Compound, Case, Functional, Average length of the stretching bonds [Å], Bond-parallel Cartesian force constant k∥ between the two bonded atoms [eV/Å²]
α-cristobalite SiO2(101) with 4.9 single silanols per nm², "band of the symmetric Mo-Cl stretch of Cl bonded to Mo (one mode per cell) at the reacting site before the step O-MoCl4* + AlMe3 → O-MoMeCl3* + AlMe2Cl (earlier: MoCl5 binds at O-H and loses Cl as HCl), 1.6 nm² cell", r²SCAN+rVV10, 2.255, 13.9